Computed values

At the r2SCAN, intrinsic part, bands filled at 300 K level, Ta9IrSb2 (P-4m2) shows a spin Hall conductivity in r2SCAN with the spin along its own flow of 37 ħ/e S/cm and a spin Hall conductivity in r2SCAN of -935 ħ/e S/cm.